Calculated properties

We ran DD-PBE0 on HSE06 geometries on substitutional Os on the Mg site (Os_Mg) in magnesium oxide (space group Fm-3m) (charge +1, spin 1/2, about D4h symmetry, nucleus: Mg with 6 O at 2.07 to 2.13 Å, 3.02 Å from the atom with the most spin, mean of 4 alike) (remark: the isotropic part lacks core polarization) and found that its isotropic ²⁵Mg hyperfine coupling a is -1.15 MHz and its axial ²⁵Mg hyperfine coupling b (A∥ = a + 2b) is -0.17 MHz.